First-principles data

1. defect chalcopyrite CdGa2Se4: LDA hole mass (harmonic mean over directions) 0.290 m_e
2. ScMn6Sn6 in P6/mmm, AFM, alternating (10-11) planes: optB86b-vdW magnetic moment 0.00 μB per atom